Calculated properties

compound & case & method & remark & infrared intensity (per cell, field normal to the surface) [km/mol] \\
\hline
hydroxylated (101) face of α-cristobalite SiO2 with 4.9 OH nm⁻² present as single silanols & band of the symmetric Si-O stretch of O bonded to C and Si (mixed with the skeletal bend at Si bonded to C and three O; the higher in wavenumber of 2 such; one mode per cell) at the reacting site after the step O-H* + SiPh(OMe)3 → O-SiPh(OMe)2* + MeOH, 1.6 nm² surface cell & r²SCAN+rVV10 & not checked against measurements; the product may have lower forms & 33 \\